Computed values

Task: estimate the rev-vdW-DF2 result for an ordered monolayer of the phosphonic acid C18H39O3P (R-PO(OH)2 → RPO3H* + H*, R = octadecyl, H* on a surface anion) on bare monoclinic ZrO2(001) (2.48 molecules per nm², 2 per cell) (remark: this kind of calculation missed its lab check; such changes were mostly too negative; the surface may rebuild to a lower form; protons moved, so the layer isn't quite the equation's product; includes a rearrangement of the surface).
Answer: coating-induced work function change Δφ from the vacuum level shift under flat-band conditions -1.52 eV